First-principles data

Within MACE-MPA-0+D3(BJ) (machine-learned potential), a free-standing 2D crystal of CdI$_2$ is found to have an E$_f$ of -0.8 eV atom⁻¹.

Within PET-OMat-S (machine-learned potential), Ca2N (space group R-3m) is found to have an E$_f$ of -0.8 eV atom⁻¹.

otavite (CdCO$_3$) was studied in MACE-MPA-0 (machine-learned potential), where its E$_f$ equals -1.5 eV atom⁻¹. In the lab, CdCO3 (R-3c) shows a formation enthalpy of -754 kJ/mol (trigonal).

A15 Ta$_3$Sn was studied in SCAN (remark: doubtful: it includes the strain energy of another functional's geometry), where its E$_f$ equals -0.1 eV atom⁻¹.

A free-standing 2D crystal of TiS$_2$ was studied in vdW-DF-cx, where its E$_f$ equals -1.5 eV atom⁻¹.

NbTe$_4$ (space group P4/mcc) was studied in DFT (LDA) (remark: doubtful: it includes the strain energy of another functional's geometry), where its E$_f$ equals -0.3 eV atom⁻¹.

Within PET-OMAD-S (machine-learned potential), Sc$_2$AlGaN$_4$ (space group P3m1) (superlattice period 2 + 2) is found to have an E$_f$ of -1.3 eV atom⁻¹.

ZnSiS$_3$ (space group Cc) was studied in PET-OMAD-S+D3(BJ) (machine-learned potential), where its E$_f$ equals -0.8 eV atom⁻¹.

Within DFT (r2SCAN), a sheet of GeSb2Te4 (remark: doubtful: it includes the strain energy of another functional's geometry) is found to have an E$_f$ of -0.1 eV atom⁻¹.

In$_6$As$_4$SbP (space group P3m1) (superlattice period 1 + 1) was studied in PET-OMAD-S (machine-learned potential), where its E$_f$ equals -0.2 eV atom⁻¹.

Within DFT (r2SCAN), ScTaRuFe (space group P4mm) (remark: doubtful: it includes the strain energy of another functional's geometry) is found to have an E$_f$ of -0.3 eV atom⁻¹.

Within DFT-PBE, NiRuGeSi (space group P1) (superlattice period 2 + 2) is found to have an E$_f$ of -0.4 eV atom⁻¹.

MoWSi2C4 (space group P3m1) (1 + 1 superlattice) was studied in LAK (remark: doubtful: it includes the strain energy of another functional's geometry), where its E$_f$ equals 0.3 eV atom⁻¹.

CoPdNi2Ge2Si2 (space group Pm) (2 + 2 superlattice) was studied in DFT-PBEsol, where its E$_f$ equals -0.5 eV atom⁻¹.

Within DFT-PBEsol, Li$_2$Ag$_4$SnGe (space group P4/mmm) (superlattice period 1 + 1) is found to have an E$_f$ of -0.2 eV atom⁻¹.

KTlTeCl$_6$ (space group F$\bar{4}$3m) (superlattice period 1 + 1) was studied in DFT (LDA), where its E$_f$ equals -1.2 eV atom⁻¹.

YNiIr (space group Imma) (superlattice period 1 + 1) was studied in revPBE (remark: doubtful: it includes the strain energy of another functional's geometry), where its E$_f$ equals -0.6 eV atom⁻¹.

Within PET-OMat-S (machine-learned potential), stannite Cu2MnSnSe4 (space group I-42m) is found to have an E$_f$ of -0.3 eV atom⁻¹.

Within PET-OMat-S+D3(BJ) (machine-learned potential), In$_2$Al$_2$SSe$_3$ (space group P3m1) is found to have an E$_f$ of -0.6 eV atom⁻¹.

Within vdW-DF-cx, ZrCl$_4$ (space group P2/c) (remark: doubtful: it includes the strain energy of another functional's geometry) is found to have an E$_f$ of -2.0 eV atom⁻¹. As measured, it has a formation enthalpy of -231.9 kcal/mol (298 K).

Co$_2$Ni$_2$SiGe$_3$ (space group P1) (superlattice period 2 + 2) was studied in DFT-PBEsol, where its E$_f$ equals -0.4 eV atom⁻¹.

Within DFT-PBE, ZrTaSi$_2$ (space group Pmn2$_1$) (remark: doubtful: it includes the strain energy of another functional's geometry) is found to have an E$_f$ of -0.7 eV atom⁻¹.

cubic perovskite LaAlO$_3$ was studied in MACE-MPA-0 (machine-learned potential), where its E$_f$ equals -3.5 eV atom⁻¹. When La2Al2O6 (R-3c) is measured, the formation enthalpy is -3588 kJ/mol (298 K).

Within DFT-PBEsol, SnSi$_2$Ge$_3$ (space group Imm2) is found to have an E$_f$ of 0.0 eV atom⁻¹.

Within DFT-PBE, NaLiSb$_2$Se$_4$ (space group Pmm2) (superlattice period 3 + 3) is found to have an E$_f$ of -0.6 eV atom⁻¹.

Within PW91, Nb$_2$TiMoN$_4$ (space group P$\bar{3}$m1) (superlattice period 1 + 1) is found to have an E$_f$ of -1.0 eV atom⁻¹.

Ga3AlN2SbP (space group Cm) (1 + 1 superlattice) was studied in DFT-PBEsol, where its E$_f$ equals -0.2 eV atom⁻¹.

HgPbO$_3$ (space group R$\bar{3}$c) was studied in DFT (r2SCAN) (remark: doubtful: it includes the strain energy of another functional's geometry), where its E$_f$ equals -0.7 eV atom⁻¹.

Within SCAN, In$_3$GaTe$_2$S$_2$ (space group P3m1) (remark: doubtful: it includes the strain energy of another functional's geometry) is found to have an E$_f$ of -0.5 eV atom⁻¹.

Within rev-vdW-DF2, Mo2W2SeTe7 (space group Pm) (2 + 2 superlattice) is found to have an E$_f$ of -0.2 eV atom⁻¹.

Within DFT-PBE, AuCuSn$_2$ (space group Pmma) is found to have an E$_f$ of -0.1 eV atom⁻¹.

Within PET-OMat-S (machine-learned potential), Co$_2$Sb$_2$PS (space group Pm) is found to have an E$_f$ of -0.3 eV atom⁻¹.